| Formula | Space group | System | Theory | Remark | Result |
|---|---|---|---|---|---|
| zinc metastannate | #12 | - | RPBE | doubtful: it includes the strain energy of another functional's geometry | E_f -1.36 eV atom⁻¹ |
| Al2GaNP2 | P3m1 | (11-20) surface, 3.6 Å film | PBEsol | - | electron affinity χ 3.86 eV |
| Sc5AlN6 | #10 | O substituting for N (site 3 of 4), 1 in 12 | PBEsol | - | ΔE_sub -3.05 eV |
| (0001)-oriented praseodymium(III) oxide surface | #164 | 5.9 Å film | PBEsol | - | near-Fermi-level density of states (DOS, window half-width ≈ 0.2 eV) 2.259 states/eV per atom; spin polarization near the Fermi level 100 %; largest local spin magnetic moment μ_spin 1.882 μB |
| KBa3Ru2O9 | #194 | neutral O vacancy defect (6-fold site), 30-atom cell | r2SCAN | - | net magnetic moment of the simulation cell (spin only) 10 μB; largest local spin magnetic moment μ_spin 1.271 μB |
| Hg3AsSe4I | #186 | - | CHGNet 0.3.0+D3(BJ) (machine-learned potential) | - | volume per atom 28.5 A^3/atom |
| gallium(II) sulfide | - | neutral S antisite on the Ga site in a sheet, 36-atom cell | HSE06@PBE | doubtful | ionization potential (IP) 6.32 eV |
| chalcopyrite lithium indium diselenide | #122 | - | RPBE | - | volume per atom 28.2 A^3/atom |
| SnSSe | #10 | 2D slab, 2 layers | PBE+D3(BJ) | - | energy of cleavage 0.35 J/m^2 |
| (0001)-oriented MnFe2Ni9 surface | #164 | 12.1 Å film | PBEsol | - | surface energy 2.44 J/m^2 |
| Sn2GeSi7 | #8 | - | LDA | - | E_f 0.08 eV atom⁻¹ |
| MgCu2-type HfMo2 | - | neutral Hf vacancy defect, 24-atom cell | PBEsol | - | near-Fermi-level density of states (DOS, window half-width ≈ 0.4 eV) 0.794 states/eV per atom |
| Sc2InN3 | #71 | O substituting for N (site 1 of 2), under +2.4% of biaxial strain in the (001) plane ({110} on the underlying cubic axes), 1 in 15 | PBEsol | - | calculated largest gap near EF 1.222 eV; calculated highest occupied to lowest unoccupied eigenvalue gap 0.000 eV |
| HfZrTiN3 | #5 | O substituting for N (site 2 of 3), 1 in 15 | PBE | - | a-axis length 5.490 Å; lattice parameter b 9.520 Å; c lattice constant 3.177 Å; average distance from the dopant site to its 6 nearest neighbors 2.335 Å; change in average atomic volume 0.292 % |
| Sc3AlN4 | #215 | neutral N vacancy defect, 32-atom cell, from the pure elements | revTPSS | doubtful: it includes the strain energy of another functional's geometry | defect formation energy 3.81 eV |
| In3Sn | Cm | - | PET-OMat-S (machine-learned potential) | - | volume per atom 31.1 A^3/atom |